Simulation summary

Rb2Co3Se4 in Ibam; r²SCAN+rVV10; magnetic moment: 0.00 μB/atom
hexagonal PaPt2Ga in P63/mmc, #194; DFT (r2SCAN); magnetic moment: 0.00 μB/atom
monoclinic V2O3F in C2/m, #12; r²SCAN+U; magnetic moment: 0.50 μB/atom
tetragonal caesium lead bromide; r²SCAN+rVV10; magnetic moment: 0.00 μB/atom